Within r2SCAN, a (210)-oriented surface of tetragonal scandium telluride (Sc5Te4) in #87 is found to have a surface energy of 0.45 J/m2.
TaRuBe4 in F-43m was studied in r2SCAN, where its E_f equals -0.45 eV atom⁻¹.